Simulation summary

Ba3Mg4Ag4 (space group Immm, orthorhombic), neutral Ba vacancy | DFT-r2SCAN | net magnetic moment of the vacancy supercell relative to the pristine supercell: 0.00 μ_B
Y3Mg2CrS8 (space group R-3m), neutral Cr vacancy | DFT-r2SCAN | net magnetic moment of the vacancy supercell relative to the pristine supercell: 2 μ_B
LiEu4B3N6 (space group Im-3m, cubic), neutral N vacancy | DFT-r2SCAN | net magnetic moment of the vacancy supercell relative to the pristine supercell: 1 μ_B
Fe7Si4O16 (space group P21/c), neutral O vacancy | DFT-r2SCAN | net magnetic moment of the vacancy supercell relative to the pristine supercell: 0.16 μ_B
LuTi7N8 (space group Fm-3m, cubic), neutral N vacancy | DFT-r2SCAN | net magnetic moment of the vacancy supercell relative to the pristine supercell: 0.00 μ_B
Zn3Te2Se (space group Cc, monoclinic), neutral Zn vacancy | r2SCAN+rVV10 | net magnetic moment of the vacancy supercell relative to the pristine supercell: 0.00 μ_B
Cu3Au-type Ni3Pt, neutral Ni vacancy | DFT-r2SCAN | net magnetic moment of the vacancy supercell relative to the pristine supercell: -0.62 μ_B
G-phase Zr6Co7Al16, neutral Co vacancy | DFT-r2SCAN | net magnetic moment of the vacancy supercell relative to the pristine supercell: 0.03 μ_B
Cr2SnTeO8 (space group Cmmm, orthorhombic), neutral O vacancy | r2SCAN+U | net magnetic moment of the vacancy supercell relative to the pristine supercell: 0.00 μ_B
Fe3Pd (space group Fm-3m), neutral Pd vacancy | DFT-r2SCAN | net magnetic moment of the vacancy supercell relative to the pristine supercell: -2.57 μ_B
PbNi2InO6 (space group R3, rhombohedral), neutral O vacancy | DFT-r2SCAN | net magnetic moment of the vacancy supercell relative to the pristine supercell: 0.00 μ_B
Ti3TlN (space group Pm-3m, cubic), neutral N vacancy | DFT-r2SCAN | net magnetic moment of the vacancy supercell relative to the pristine supercell: 0.32 μ_B
La(HCO2)3 (space group R3m, rhombohedral), neutral La vacancy | DFT-r2SCAN | net magnetic moment of the vacancy supercell relative to the pristine supercell: 1 μ_B
ZnBe3Te4 (space group P-43m, cubic), neutral Zn vacancy | r2SCAN+rVV10 | net magnetic moment of the vacancy supercell relative to the pristine supercell: 0.00 μ_B
UPt3B (space group P4mm), neutral U vacancy | DFT-r2SCAN | net magnetic moment of the vacancy supercell relative to the pristine supercell: -1.65 μ_B
Li2CuO2 (space group Immm, orthorhombic), neutral O vacancy | r2SCAN+U | net magnetic moment of the vacancy supercell relative to the pristine supercell: 2 μ_B
MgInCrSe4 (space group Imma, orthorhombic), neutral Cr vacancy | DFT-r2SCAN | net magnetic moment of the vacancy supercell relative to the pristine supercell: 4 μ_B
Ni2GaO4 (space group Fd-3m, cubic), neutral O vacancy | DFT-r2SCAN | net magnetic moment of the vacancy supercell relative to the pristine supercell: 0.00 μ_B
Mn3WO6 (space group R-3, rhombohedral), neutral W vacancy | DFT-r2SCAN | net magnetic moment of the vacancy supercell relative to the pristine supercell: 2 μ_B
Tl2Cu2SnTe4 (space group Fmm2, orthorhombic), neutral Te vacancy | DFT-HSE06 | net magnetic moment of the vacancy supercell relative to the pristine supercell: 0.00 μ_B
BaMg2Au3 (space group P6/mmm, hexagonal), neutral Mg vacancy | DFT-r2SCAN | net magnetic moment of the vacancy supercell relative to the pristine supercell: 0.00 μ_B
Ta2NbPt3 (space group Pmma), neutral Nb vacancy | DFT-r2SCAN | net magnetic moment of the vacancy supercell relative to the pristine supercell: 0.00 μ_B
Bi4GeS7 (space group P-3m1, trigonal), neutral S vacancy | HSE06+D3 | net magnetic moment of the vacancy supercell relative to the pristine supercell: 0.00 μ_B
ordered Cd0.2Zn0.8Te (space group P3m1, trigonal), neutral Te vacancy | r2SCAN+rVV10 | net magnetic moment of the vacancy supercell relative to the pristine supercell: 0.00 μ_B